First-principles data

Q: What does transition-state theory on rev-vdW-DF2//r2SCAN+rVV10 (no better than guessing on published processes) give for the initial uptake of MoCl5 after the inhibitor imidazole (100 Pa; a layer with a one-molecule gap in each cell wherever it stays) on adsorbate-free Mo(110) against non-crystalline Si$_3$N$_4$ with 4.3 NH$_2$ and 4.3 NH per square nanometre (precursor pressure of 10 Pa) (remark: this method missed its lab check on sticking probabilities; first steps on ideal surfaces, not a film's selectivity; one patch of a glass that a learned potential made; the limits are for a further step that takes 1 s or no time; the slab has a lower form; this approach missed its lab check on selectivity; uptake on Mo(110) may be too high; uptake on Si3N4 is rough)?
A: The lower limit of log10 of the uptake rate on Mo(110) over that on Si3N4 (550 °C) is 0.4 and the upper limit of log10 of the uptake rate on Mo(110) over that on Si3N4 (550 °C) is 1.4.